LDA gives MoSi2C3 [P3m1] a V/N of 10.9 A^3/atom. PBE+D3(BJ) gives HfSn3S3Se5 [Pm] (-2.25% biaxial strain in the (001) plane) a computed electronic band gap of 0.00 eV.